HISS run on ZnRh5Fe4(110) slab in P4/mmm, film 8.4 angstroms in thickness finished: N(E) within ~0.2 eV of E_F = 0.250 states/eV per atom, spin polarisation in the vicinity of the Fermi level = -34.98 %, largest on-site spin moment = 3.718 μB
DFT-HSE06 run on Ni7Co2(11-20) slab in P-31m, film 8.5 angstroms in thickness (remark: doubtful: the run may have ended in a false, metastable or unconverged electronic or spin state) finished: N(E) within ~0.2 eV of E_F = 0.168 states/eV per atom, spin polarisation in the vicinity of the Fermi level = 16.22 %, largest on-site spin moment = 2.107 μB
DFT-r2SCAN run on Ni2PtCo3(110) slab in C2/m, film 9.7 angstroms in thickness finished: N(E) within ~0.2 eV of E_F = 0.876 states/eV per atom, spin polarisation in the vicinity of the Fermi level = -70.98 %, largest on-site spin moment = 2.196 μB
DFT-HSE06 run on NbHf2TiC4(11-20) slab in R3m, film 4.8 angstroms in thickness finished: N(E) within ~0.2 eV of E_F = 0.301 states/eV per atom
DFT-PBEsol run on Ni4Pt2Co(11-20) slab in R3m, film 6.5 angstroms in thickness finished: N(E) within ~0.2 eV of E_F = 1.506 states/eV per atom, spin polarisation in the vicinity of the Fermi level = -68.35 %, largest on-site spin moment = 1.997 μB
DFT-PBEsol run on NiPt2Fe2Mn(110) slab in P4/mmm, film 3.8 angstroms in thickness (remark: not the ground state; doubtful) finished: N(E) within ~0.2 eV of E_F = 1.488 states/eV per atom, spin polarisation in the vicinity of the Fermi level = -20.64 %, largest on-site spin moment = 2.912 μB
r2SCAN+SOC run on InBaP in P4/nmm finished: N(E) within ~0.2 eV of E_F = 0.213 states/eV per atom
N12 run on VNbSi(001) slab in Pnma, film 15.7 angstroms in thickness finished: N(E) within ~0.2 eV of E_F = 0.627 states/eV per atom
rev-vdW-DF2 run on Au2Sr4N(100) slab in I4/mmm, film 5.1 angstroms in thickness finished: N(E) within ~0.2 eV of E_F = 0.755 states/eV per atom
HSEsol run on NiTi2 in I4/mcm finished: N(E) within ~0.2 eV of E_F = 0.809 states/eV per atom
r2SCAN+SOC run on PdScSi(001) slab in Pnma, film 7.5 angstroms in thickness finished: N(E) within ~0.2 eV of E_F = 0.781 states/eV per atom
DFT-PBEsol run on TbB2, (11-20) film, about 8 Å thick, with Sc for the outermost Tb finished: N(E) within ~0.2 eV of E_F = 1.154 states/eV per atom, spin polarisation in the vicinity of the Fermi level = -73.18 %, largest on-site spin moment = 6.059 μB
DFT-HSE06 run on TiTa8 in I4/mmm, (100) surface, 19.6 Å film finished: N(E) within ~0.2 eV of E_F = 1.048 states/eV per atom
DFT-PBEsol run on InSbTe4 in C2/m finished: N(E) within ~0.2 eV of E_F = 0.580 states/eV per atom
HSE12s run on RuWTa4, (110)-oriented film, thickness ≈ 9 Å, Fe substituted for the outermost Ru finished: N(E) within ~0.2 eV of E_F = 0.514 states/eV per atom
r2SCAN+D3(BJ)-ATM run on In3Se2S2(010) slab in C2/m, film 5.8 angstroms in thickness finished: N(E) within ~0.2 eV of E_F = 0.268 states/eV per atom
DFT-PBEsol run on Ag2Pd(001) slab in I4/mmm, film 5.9 angstroms in thickness finished: N(E) within ~0.2 eV of E_F = 0.367 states/eV per atom
DFT-PBEsol run on Cu2GeSeTe2(010) slab in Imm2, film 12.3 angstroms in thickness (remark: doubtful) finished: N(E) within ~0.2 eV of E_F = 0.298 states/eV per atom
DFT-r2SCAN run on Pt2Ti, (010)-oriented film, thickness ≈ 8 Å, Ag substituted for the outermost Pt finished: N(E) within ~0.2 eV of E_F = 0.677 states/eV per atom, spin polarisation in the vicinity of the Fermi level = 17.20 %, largest on-site spin moment = 0.910 μB
MGGAC run on Al2GaNiPd2Hf3, (010)-oriented film, ~12 Å slab cut parallel to {10-10} of the hexagonal parent structure, with Cu occupying the outermost Pd sites finished: N(E) within ~0.2 eV of E_F = 0.568 states/eV per atom
DFT-HSE06 run on Ir5Ru(100) slab in Cmmm, film 3.8 angstroms in thickness finished: N(E) within ~0.2 eV of E_F = 1.393 states/eV per atom
DFT-PBEsol run on RuMoNb6(100) slab in I4/mmm, film 11.3 angstroms in thickness finished: N(E) within ~0.2 eV of E_F = 0.899 states/eV per atom
HISS run on Bi2Ti(010) slab in Fddd, film 5.1 angstroms in thickness finished: N(E) within ~0.2 eV of E_F = 0.494 states/eV per atom
PBEsol+SOC run on AlNi4Fe in C2/m finished: N(E) within ~0.2 eV of E_F = 0.845 states/eV per atom, largest on-site spin moment = 2.543 μB, largest magnitude of the atomic orbital moment μ_L = 0.041 μB